crystal; symmetry; system; method; remark; result
amorphous InGaZnO₄ with a low mass density of 5.53 g cm⁻³; -; "O atom (neighbours Ga at 2.00 Å (which has 5 O), In at 2.11 Å (4 O), Zn at 2.14 Å (4 O), In at 2.26 Å (5 O); 2.76 Å from the defect) at an O vacancy (charge +2; the missing O was bonded to 2 In, 1 Ga and 1 Zn; nearest metals Ga at 2.0 Å, Zn at 2.0 Å, In at 2.2 Å, In at 2.7 Å and In at 2.8 Å), 1 eV broadening, energies calibrated against the measured ZnO peak"; LAK with a full core hole on r2SCAN geometries; "not checked against measurements; a learned potential made the glass"; "O K-edge absorption cross section at the 1st of 4 peaks 0.78 Mb; O K-edge XANES peak height (absolute cross section, 2nd of 4 peaks) 0.85 Mb; O K-edge NEXAFS cross section at the 3rd of 4 maxima 0.66 Mb; O K-edge XAS intensity at the top of peak 4 of 4 (as a cross section) 0.46 Mb"
amorphous InGaO_x (In/Ga = 1/5); -; "O atom (bonded to 1 In and 3 Ga; 3.89 Å from the defect) at an O vacancy (charge 0; the missing O was bonded to 1 In and 2 Ga; nearest metals In at 1.8 Å, Ga at 1.8 Å, Ga at 3.0 Å, Ga at 3.1 Å and Ga at 3.5 Å)"; DFT (r2SCAN); "such values missed their lab check; a learned potential made the glass"; "¹⁷O quadrupolar coupling constant C_Q -2.44 MHz; quadrupolar asymmetry 0.28"
reaction RhF6(g) + 2 Al(CH3)2Cl(g) + 3 H2(g) → RhAl(s) + Al(CH3)Cl2(g) + 3 CH3(g) + 6 HF(g); -; -; rev-vdW-DF2; this method missed its lab check, putting depositions too far uphill; "electronic energy change of the reaction, ΔE -3.87 eV; free energy of reaction, ΔGr, at 200 °C and a partial pressure of 1 bar for each gas -6.49 eV; free energy of reaction, ΔGr, at 300 °C and a partial pressure of 1 bar for each gas -7.06 eV; free energy of reaction, ΔGr, at 400 °C and a partial pressure of 1 bar for each gas -7.62 eV"
monoclinic HfO₂; P2₁/c; Vac_O–N_O center, O sites: CN = 4 to Hf, d_avg = 2.20 Å, and CN = 3 to Hf, d_avg = 2.08 Å, M = 0 μB (q = +1), 1 μB (q = 0); DFT (r2SCAN); "from an extrapolated curve; such barriers missed their lab check, and real ones can be far lower"; classical barrier to electron trapping by the defect in charge state +1, from configuration-coordinate curves 0.02 eV
uncoated rutile-phase TiO₂(110); -; ordered monolayer of the carboxylic acid C11H5F17O2 (R-COOH → RCOO* + H*, R = 1H,1H,2H,2H-perfluorodecyl, H* on a surface anion), coverage 2.09 molecules nm⁻², 2 per surface cell; optB88-vdW on rev-vdW-DF2 geometries; "this kind of calculation missed its lab check; sensitive to the slab's thickness; such changes were mostly too negative"; ΔΦ (vacuum level shift, no band bending) -0.61 eV
gas-phase silylation MoO2(acac)2 + SiH2Cl2 → MoO2(SiHCl2)(acac) + Hacac; -; Hacac: acetylacetone (enol), acac: acetylacetonate; ωB97X-D3(BJ); a species has a lower, rearranged form; "ΔS_rxn at 298 K and 1 bar 30.0 J/(mol K); zero-point energy difference (products minus reactants) 5.4 kJ mol⁻¹"
amorphous multicomponent oxide with In, Ga and Zn cations in a mole ratio of 1:1:2; -; "O atom (neighbours Zn at 1.98 Å (which has 4 O), Zn at 2.00 Å (4 O), In at 2.15 Å (5 O), In at 2.25 Å (6 O); 2.56 Å from the defect) at an O vacancy (charge 0; the missing O was bonded to 1 In and 2 Zn; nearest metals Zn at 1.6 Å, Zn at 1.6 Å, In at 2.1 Å, Zn at 2.8 Å and In at 3.0 Å), 1 eV broadening, energies calibrated against the measured ZnO peak"; r2SCAN with half a core hole; "such values missed their lab check; a learned potential made the glass"; "O K-edge absorption onset at a cross section of 0.25 Mb 531.00 eV; centroid energy of the O K-edge absorption spectrum between 528 and 548 eV 538.54 eV; X-ray absorption peak energy Ep (O K edge, 1st of 2 peaks) 533.7 eV; hν at the 2nd of 2 O K-edge absorption maxima 538.5 eV"
diamond (110) face with all other surface sites capped by H atoms; -; reaction Cl* + H* → HCl(g) (recombinative desorption) at two bonded surface atoms (C-Cl and C-H), 1.07 nm² surface cell; transition-state theory on RPBE//r2SCAN+rVV10; "r2SCAN+rVV10 missed its lab check on barriers; a higher saddle may lie on the way; the saddle may be that of another motion"; "log10(k/s⁻¹) at 700 °C 8.1; log10(k/s⁻¹) at 900 °C 9.6; log10(k/s⁻¹) at 1100 °C 10.7"